formula, space group, system, functional, work function [eV]
TiPt, P4/mmm, "(110) surface, 9.8 Å slab", r2SCAN, 4.30
BaAg2Sn2, I4/mmm, "(100) surface, 7.2 Å slab", r2SCAN+SOC, 3.72
Ge2Te3, P-31m, "2D form, number of layers: 1", rVV10, 5.22
PtAu3, R-3m, "(11-20) surface, 8.5 Å slab", r2SCAN+SOC, 4.99
Pd2P, Fm-3m, "(110) surface, 10.0 Å slab", r2SCAN, 4.72
IrCo2Ni, P-6m2, "(11-20) surface, 3.9 Å slab", HSE06, 4.38
PtPd3, P-6m2, "(11-20) surface, 4.1 Å film", r2SCAN, 4.81
LaZrNi2Ge2, P-3m1, "(11-20) surface, 8.3 Å slab", HISS, 3.94